compound & system & method & remark & ⁶⁷Zn C_Q [MHz] & quadrupolar asymmetry \\
\hline
a-InGaZnO$_{4}$ (low density, 4.75 g/cc) & Zn atom (with a share of the trapped electrons; neighbours O at 1.95, 2.04 and 2.04 Å; nearest metal Ga at 2.55 Å; 1.67 Å from the defect) at an O vacancy (charge 0; the missing O was bonded to 1 Ga and 2 Zn; nearest metals Ga at 1.5 Å, Zn at 1.7 Å, Zn at 2.8 Å, In at 3.1 Å and Ga at 3.6 Å) & HSE06 on r²SCAN geometries & such values missed their lab check; a learned potential made the glass; the sign means little, as η is near 1 & -20.8 & 0.87 \\